DFT results

4H-SiC in P6_3mc, #186, defect pair of a native C interstitial and an interstitial O atom (C_i–O_i), 4H polytype, charge +1, spin 1/2, about Cs symmetry, nucleus: Si with 4 C at 1.85 to 1.89 Å, 2.46 Å from the atom with the most spin, mean of 2 alike by DD-PBE0 on HSE06 geometries => Voronoi spin population of the atom 0.032 electrons
α-quartz SiO2 in P3221, B on Si's site next to Mg on Si's site, charge 0, spin 1/2, about C1 symmetry, nucleus: Si with 4 O at 1.60 to 1.61 Å, 3.59 Å from the atom with the most spin by PBEsol on HSE06 geometries => Voronoi spin population of the atom 0.000 electrons
diamond cubic Si in Fd-3m, #227, interstitial Mn atom (Mn_i), charge +2, spin 5/2, about Td symmetry, nucleus: Si with 4 Si at 2.36 to 2.43 Å and 1 Mn at 2.77 Å, 2.77 Å from the atom with the most spin, mean of 6 alike by r2SCAN on HSE06 geometries => Voronoi spin population of the atom 0.045 electrons
monoclinic HfO2, defect pair of a vacant O site and an interstitial H atom (Va_O–H_i), charge -2, spin 1/2, on the O site with 4 Hf at a mean 2.20 Å, about C1 symmetry, nucleus: Hf with 1 H at 2.05 Å and 6 O at 2.06 to 2.28 Å, 3.22 Å from the atom with the most spin by r2SCAN on HSE06 geometries => Voronoi spin population of the atom 0.106 electrons
beta-Si3N4 in P63/m, interstitial C, charge 0, spin 1, about Cs symmetry, nucleus: Si with 3 N at 1.71 to 1.74 Å and 1 C at 1.86 Å, 2.35 Å from the atom with the most spin by r2SCAN on HSE06 geometries => Voronoi spin population of the atom 0.055 electrons